Simulation summary

According to r2SCAN+rVV10, the reaction Mo(MeCp)(CO)2(NO) → Mo(MeCp)(CO)(NO)* + CO (Mo(MeCp)(CO)2(NO) = dicarbonyl(methylcyclopentadienyl)(nitrosyl)molybdenum) on H-capped silicon (100)-(2×1) surface, one H on each atom of the dimers (cell footprint 1.18 nm²) has a dTS(Mo–C) of the bond cleaved in the reaction of 2.36 Å, a TS imaginary frequency (lower bound) of 167 1/cm and a ΔZPE‡ relative to the separated reactants of -0.02 eV.